DFT results

crystal & symmetry & method & result \\
\hline
GdCoGe3 & I4mm, no. 107 & r²SCAN & shear modulus G 55.6 GPa; Young modulus 142 GPa \\
BaIClF & I4/mmm, no. 139 & r²SCAN & volume 34.1 Å3/atom \\